First-principles data

r2SCAN+rVV10 run on bare Cu(111), reaction [C6H6N]* + Hf(MeCp)2Me(OMe) → Me* + [C6H6N]Hf(MeCp)2(OMe) (Hf(MeCp)2Me(OMe) = methoxo(methyl)bis(methylcyclopentadienyl)hafnium) at a full inhibitor layer of aniline (bound by aniline → C6H6N* + ½ H2; 5.4 per nm²), less one molecule per cell,, 1.48 nm² cell (remark: not checked against measurements; a surface atom is drawn up, over an unknown barrier; from a constrained structure, not a true saddle; the top may be a constrained point on the way into the layer) finished: apparent activation energy relative to the separated reactants = 1.81 eV
optB88-vdW//r2SCAN+rVV10 run on methyl-functionalized amorphous SiO2 (model of SiOCH) with 2.8 Si-CH3/nm² and 1.4 OH/nm², reaction O-[C3H9Si]* + Ir(MeCp)(chd) → O-Ir(chd)* + [C3H9Si]MeCp (Ir(MeCp)(chd) = (1,3-cyclohexadiene)(methylcyclopentadienyl)iridium) at a full inhibitor layer of (dimethylamino)trimethylsilane (bound by SiMe3(NMe2) + H* → SiC3H9* + C2H7N; 0.7 per nm²), 1.45 nm² periodic slab model (remark: not checked against measurements; a higher saddle may lie on the way; one patch of a glass that a learned potential made; the slab may have a lower form) finished: apparent activation energy relative to the separated reactants = 2.43 eV, transition-state energy relative to the adsorbed state = 3.32 eV
r2SCAN+rVV10 run on bare W(110) surface, reaction Ta(NMe2)5 → Ta(NMe2)4* + NMe2* (Ta(NMe2)5 = pentakis(dimethylamido)tantalum) at a full inhibitor layer of aniline (bound by aniline → C6H6N* + ½ H2; 2.7 per nm²), 1.48 nm² periodic slab model (remark: not checked against measurements) finished: apparent activation energy relative to the separated reactants = 1.78 eV, transition-state energy relative to the adsorbed state = 2.81 eV, ΔETS, inhibited minus uninhibited surface, each at its best site = 4.33 eV
rev-vdW-DF2//r2SCAN+rVV10 run on bare Ru(0001) surface, reaction Al(iBu)3 → Al(iBu)2* + iBu* (Al(iBu)3 = triisobutylaluminium) at a full inhibitor layer of butanethiol (bound by BuSH → C4H9S* + ½ H2; 5.7 per nm²), less one molecule per cell,, 1.57 nm² periodic slab model (remark: not checked against measurements; from a constrained structure, not a true saddle) finished: apparent activation energy relative to the separated reactants = 3.79 eV, transition-state energy relative to the adsorbed state = 4.48 eV
rev-vdW-DF2//r2SCAN+rVV10 run on bare TiN(100), reaction Ru(tmm)(CO)3 → Ru(tmm)(CO)2* + CO* (Ru(tmm)(CO)3 = tricarbonyl(trimethylenemethane)ruthenium) at a full inhibitor layer of phenylphosphonic acid (bound by PhPO3H2 → PC6H6O3* + ½ H2; 4.5 per nm²), less one molecule per cell,, 1.78 nm² cell (remark: not checked against measurements; a higher saddle may lie on the way; from a constrained structure, not a true saddle) finished: apparent activation energy relative to the separated reactants = 2.43 eV, transition-state energy relative to the adsorbed state = 2.91 eV, ΔETS, inhibited minus uninhibited surface, each at its best site = 2.73 eV
r2SCAN+rVV10 run on amorphous HfO2 with 6.7×10¹⁴ OH/cm², reaction [C6H6N]* + HfCp(OMe)3 → OMe* + [C6H6N]Hf(C5H5)(OMe)2 (HfCp(OMe)3 = (cyclopentadienyl)trimethoxohafnium) at a full inhibitor layer of aniline (bound by aniline + OH* → C6H6N* + H2O; 4.2 per nm²), less one molecule per cell,, 1.19 nm² periodic slab model (remark: not checked against measurements; from a constrained structure, not a true saddle; one patch of a glass that a learned potential made; the products lie above the transition state) finished: apparent activation energy relative to the separated reactants = -0.13 eV
optB88-vdW//r2SCAN+rVV10 run on O-precovered Mo(110) (θ = 0.5 ML, threefold hollows, 2×1 structure), reaction [C4H9S]* + MoO2Cl2 → Cl* + [C4H9S]MoO2Cl at a full inhibitor layer of butanethiol (bound by BuSH → C4H9S* + ½ H2; 5.0 per nm²), 1.82 nm² periodic slab model (remark: not checked against measurements; from a constrained structure, not a true saddle; the top may be a constrained point on the way into the layer) finished: apparent activation energy relative to the separated reactants = 0.69 eV